Simulation summary

formula  space group  theory  remark  result  lab value
half-Heusler MgLiSb  F-43m  hybrid DFT (HSE06)  -  calculated smallest direct gap 2.47 eV; calculated band-gap energy (incl. SOC) 1.45 eV  -
CuGd₂KS₄  Cmcm  hybrid DFT (HSE06)  -  calculated smallest direct gap 2.05 eV  -
CrSc₃O₆  R-3  hybrid DFT (HSE06)  -  calculated smallest direct gap 5.04 eV; density 4.16 g/cc; formation energy with respect to competing phases -10 meV/atom  -
AuRbTe  Pmma  hybrid DFT (HSE06)  -  calculated smallest direct gap 1.60 eV; calculated band-gap energy (incl. SOC) 1.47 eV  -
LuRbO₂  R-3m  hybrid DFT (HSE06)  -  calculated smallest direct gap 5.11 eV; calculated band-gap energy (incl. SOC) 4.98 eV; density 7.41 g/cc; formation energy with respect to competing phases -84 meV/atom  density = 7.6 g/cm³
BaSbF₅  Pbcm  hybrid DFT (HSE06)  -  calculated smallest direct gap 6.22 eV  -
La2Au2O5(OH)  P1  DFT (r2SCAN)  -  calculated smallest direct gap 1.93 eV  -
LiDyW2O8  P2/c  hybrid DFT (HSE06)  4f levels left out  calculated smallest direct gap 5.19 eV; calculated band-gap energy (incl. SOC) 5.03 eV  -
CoSn(BO3)2  R-3  r²SCAN+U  -  calculated smallest direct gap 3.79 eV; calculated band-gap energy (incl. SOC) 3.62 eV  -
ordered Sr₀.₇₅Ca₀.₂₅S  Cmmm  hybrid DFT (HSE06)  -  calculated smallest direct gap 3.41 eV  -
ordered Hg₀.₄Cd₀.₄Zn₀.₂Se  I-4m2  hybrid DFT (HSE06)  -  calculated smallest direct gap 0.75 eV  -
BaCdSe₂O₆  Pnma  hybrid DFT (HSE06)  -  calculated smallest direct gap 4.66 eV; calculated band-gap energy (incl. SOC) 4.63 eV  -
CuGePS  R3m  hybrid DFT (HSE06)  -  calculated smallest direct gap 0.76 eV; calculated band-gap energy (incl. SOC) 0.63 eV  -
AlHg₂AgS₄  I-42m  hybrid DFT (HSE06)  -  calculated smallest direct gap 1.61 eV  -
MnLa₁₆O₁₆Se₃S₈  Fmm2  hybrid DFT (HSE06)  -  calculated smallest direct gap 2.44 eV  -
SnCa₃Se₄  P4/mmm  hybrid DFT (HSE06)  -  calculated smallest direct gap 0.70 eV; calculated band-gap energy (incl. SOC) 0.64 eV  -